Computed values

1. Co2Ga2Ge (space group P-4c2): DFT-r2SCAN magnetic moment 0.01 μB per atom
2. Ti2PTe2 (space group R-3m, no. 166): DFT-PBE magnetic moment 0.00 μB per atom